Simulation summary

ditantalum nitride (Ta2N) (P-3m1, No. 164), fluorine atoms randomly occupying nitrogen lattice sites, 12.1 defects per 100 lattice sites, i.e. 36% of the N sublattice / r2SCAN on PBEsol geometries (remark: the lattice partly rebuilt itself on relaxing; a cell changed shape, which a film might not allow) / rough share of the projected density of states at the Fermi level (on Ta) 96 % / rough share of the projected density of states at the Fermi level (on N) 2 % / rough share of the projected density of states at the Fermi level (on F) 2 %
amorphous Si30B8O72 (borosilicate glass, 4 B : 15 Si), one NH3 molecule, lowest-energy site in one cell, centered 2.19 Å from the nearest atom of the pristine glass, shortest contact N–B 1.67 Å / PBE0-D3(BJ) on r2SCAN+rVV10 geometries (remark: not checked against measurements; the glass is a bond-switching model) / solution energy (from the free gas, negative if bound) -1.06 eV
amorphous ZnSnO3, reaction Zn-O + H2O → Zn-OH + H-O of one molecule with one Zn-O bond, at one 2 Å bond picked for a low transition state, with the attacked Zn bonded to 4 O, and the leaving O to 2 Zn and 1 Sn at angles of 97° and 125° to the bond / transition-state theory on r2SCAN+rVV10 (remark: not checked against measurements; a learned potential made the glass; other bonds change too; may be several orders of magnitude too high; the search is unsure in glasses with a metal; includes the molecule's move from another atom, where it may react more easily; no tunnelling or back reaction) / log10 of the rate constant in s⁻¹ (once the molecule is beside the bond, 25 °C) 5.2
amorphous GaZnO_x (Ga/Zn = 1/1), Ga atom (neighbours O at 1.82, 1.93 and 1.95 Å; nearest metal Ga at 2.87 Å; 1.9 Å from the defect) with the most spin in its sphere at an O vacancy holding one H (charge 0; as H on metal; the missing O was bonded to 1 Ga and 3 Zn; nearest metals Zn at 1.8 Å, Zn at 1.9 Å, Ga at 1.9 Å, Ga at 2.9 Å and Zn at 3.0 Å) / LAK on r2SCAN geometries (remark: not checked against measurements; a learned potential made the glass; it may ionize in a larger cell; the isotropic part lacks core polarization; this form is never the stable one in HSE06) / isotropic ⁶⁹Ga hyperfine coupling 3970 MHz / principal ⁶⁹Ga hyperfine value (smallest in size) 3894 MHz / principal ⁶⁹Ga hyperfine value (middle in size) 3895 MHz / principal ⁶⁹Ga hyperfine value (largest in size) 4121 MHz
gallium(III) arsenide (GaAs), interstitial Pt (Pt(i)), defect conc. 1E20/cm³, charge 0 / PBEsol (partly with r2SCAN force constants) + T-matrix and Boltzmann transport (remark: the same calculation in r2SCAN missed its lab check; rough, as an atom is too loosely held to be harmonic) / reduction of the lattice thermal conductivity at 300 K 60 % / added thermal resistivity at 300 K 42 m K/kW
anatase TiO2 (I41/amd), Cr on Ti's site, net spin 1 μB at charge +1 and 2 μB at charge 0 / HISS / mass-weighted displacement ΔQ between the charge states (+1/0) 2.80 amu^½ Å / largest displacement of an atom between the charge states (+1/0) 0.28 Å
zircon-type hafnium orthosilicate, complex formed by a B-on-Si substitution and an Y-on-Hf substitution (BSi–YHf), charge -1, spin 1/2, about Cs symmetry, nucleus: O with 1 Si at 1.63 Å and 2 Hf at 2.12 to 2.24 Å, 4.56 Å from the atom with the most spin, mean of 2 alike / HSE06 (remark: the sign means little, as η is near 1) / quadrupole coupling eQVzz/h of ¹⁷O -2.78 MHz / field-gradient asymmetry η 0.93
dinickel silicide (Ni2Si) (Pnma, No. 62), Ga in solid solution, chemical potentials bounded by the elemental phases or spontaneous vacancy formation, competing compounds not considered / PBEsol on r2SCAN geometries (remark: not checked against measurements; this route is in doubt) / equilibrium activation energy of diffusion as an interstitial, from its most stable site (Ni-rich) 6.17 eV / equilibrium activation energy of diffusion as an interstitial, from its most stable site (Si-rich) 4.30 eV